{"compound": "Al2GeN4Zn", "space_group": "I-42m", "method": "r2SCAN+rVV10, quasi-harmonic to first order", "r²SCAN linear thermal expansion coefficient αc at 300 K [ppm/°C]": 3.1}
{"compound": "Fe2Rh5Ge", "space_group": "Pbam", "method": "r2SCAN", "net magnetic moment μ [μB per atom]": 1.2}
{"compound": "SeTe2Zn3", "space_group": "Imm2", "system": "temperature: 900, bands: hse06, doping: 19", "method": "Boltzmann transport at a constant relaxation time (r2SCAN's bands fitted to HSE06's, with spin-orbit coupling)", "thermopower at n = 10¹⁹ cm⁻³ and T = 900 K within the constant scattering time approximation [uV/K]": -199, "conductivity mass of electrons (n = 10¹⁹ cm⁻³, T = 900 K) [m_e]": 0.17, "electron Fermi-surface complexity factor (carrier density 10¹⁹ cm⁻³, T = 900 K)": 0.8, "peak thermoelectric power factor (PF) for electrons at 900 K with a constant relaxation time of 10 fs [μW/(cm K²)]": 19.7, "maximum n-type power factor along the best axis at 900 K (τ = 10 fs) [μW/(cm K²)]": 32.0, "ratio of the maximum n-type power factor along the best axis to the worst-axis power factor at the same carrier concentration and 900 K": 2.6}
{"compound": "Hf7O16Ti", "space_group": "P-1", "method": "HSE06", "computed band gap with SOC [eV]": 4.57}
{"compound": "chalcopyrite As2GeZn", "method": "HSE06", "computed min. direct gap [eV]": 1.12, "observed": "band gap = 1.16 eV (chalcopyrite)"}
{"compound": "Co6Sm3Sn5", "space_group": "Immm", "method": "PBEsol", "shear modulus [GPa]": 55, "E-modulus [GPa]": 142}
{"compound": "Ge2O12Y5", "space_group": "C2/m", "method": "r2SCAN", "shear modulus [GPa]": 75, "E-modulus [GPa]": 196}
{"compound": "AlGa3Sr3", "space_group": "C2/m", "method": "r2SCAN+rVV10", "net magnetic moment μ [μB per atom]": 0.0}